Calculated properties

When PtAu₄Ag in Cmmm is calculated with HSE06 hybrid DFT, the electronic density of states near the Fermi level (within about 0.4 eV) is 0.231 states/eV per atom.
We ran DFT (PBEsol) on neutral Cu_Mg in SrMgCu₂Si₂ in P3̄m1 (vs. pure elements, 24 atoms/cell) and found that its E_f is 0.67 eV.
We ran r2SCAN meta-GGA on neutral V_Cu in Pt₂CuAl₂ in P4/mbm (30-site supercell) and found that its electronic density of states near the Fermi level (within about 0.4 eV) is 0.228 states/eV per atom.
When Zr₃PdPt₃As₄ in Cm is calculated with r2SCAN meta-GGA, the conduction-band effective mass is 0.35 mₑ.